## As4 Fe1 Si4 (P1), P$_{As}$ defect, 1a site at x = 0.76, y = 0.66, z = 0.57, growth conditions giving the lowest defect formation energy
r2SCAN with HSE06 band edges results
formation energy (charge 0, Fermi level at VBM): -0.10 eV

## α-strontium metatantalate, v$_{Sr}^{0}$ defect, Sr-rich chemical potentials
DFT (r2SCAN) results
formation enthalpy: 11.1 eV

## Co3 In2 S2(10$\bar{1}$1) slab (R$\bar{3}$m), half a plane of CoIn termination above S
DFT (r2SCAN) results
change in distance of the outermost Co atoms from the slab midplane on relaxation: -0.18 Å
change in distance of the outermost In atoms from the slab midplane on relaxation: -0.09 Å

## cuprite cuprous oxide, Mg$_{Cu}$–Na$_{Cu}$ center
DFT (r2SCAN) results
remark: the host may rearrange around Mg_Cu–Na_Cu(0)
metastable E(+/0) - E$_{VBM}$: 0.62 eV

## luzonite-type In$_{3}$GaAs$_{4}$ (P$\bar{4}$3m), O$_{As}$ defect, defect formation energy minimized over growth conditions
r2SCAN+rVV10 with HSE06 band edges results
midgap formation energy: 1.76 eV

## I6 Mg2 V1 (P$\bar{3}$1m)
r2SCAN+U+rVV10 results
energy per unit area required to peel a layer from the bulk: 12.3 meV Å⁻²
layer exfoliation energy (ΔE$_{exf}$): 61 meV atom⁻¹
monolayer ionization energy: 6.06 eV

## hafnon (hafnium silicate), P$_{Si}$–v$_{Hf}$ center
hybrid DFT (HSE06) results
remark: the host may rearrange around P_Si–v_Hf(+1); P_Si–v_Hf can rearrange into a lower defect
E(+/−) - E$_{VBM}$: 1.43 eV
E$_{CBM}$ - E(+/−): 5.81 eV

## Cu2 Ga2 S1 Te3 (C2), F$_{S}$ defect
hybrid DFT (HSE06) results
E(+/−) - E$_{VBM}$: 0.71 eV
E$_{CBM}$ - E(+/−): 0.77 eV